DFT results

Crystal, System, Theory, Remark, Fermi level above the 4H-SiC VBM at which charge states +1 and 0 have equal formation energy [eV], Fermi level above the 4H-SiC VBM at which charge states 0 and -1 have equal formation energy [eV]
C on Si's site with added H near the interface of nitrided SiO2 on the polar faces of 4H-SiC, "0.7 Å into the 4H-SiC from interface 1 (4H-SiC Si face (0001), SiO2 nitrided)", HSE06 hybrid DFT, one site in one model; the passivant doesn't stay bonded at the defect; this method missed its lab check, 1.53, 2.48